Computed values

PBE run on Ca₂NI (R-3m), V_Ca⁰ center, 28-atom simulation cell, with respect to the elemental phases (remark: doubtful: it includes the strain energy of another functional's geometry) finished: ΔE_f = 4.7 eV
PBEsol run on TaNb₃S₈, two-dimensional crystal finished: mean in-plane stiffness (2D Young's modulus) = 93.92 N/m
PET-OMat-S (machine-learned potential) run on Ta₂W₃Mo(010) surface (Cmm2), 6.8 Å slab finished: surface energy per unit area = 2.9 J/m²
PET-OMat-S+D3(BJ) (machine-learned potential) run on Hg₃S₂Te (P3m1), Zn_Hg center (next to 3 S and 1 Te), 1-in-12 replacement finished: substitution energy = -0.8 eV